Calculated properties

crystal & space group & method & DOS near E$_F$ (about ±0.4 eV) [states/eV per atom] \\
\hline
In$_2$Ga$_3$AuBi$_6$ & P3m1 & PBE+D3(BJ) & 0.305 \\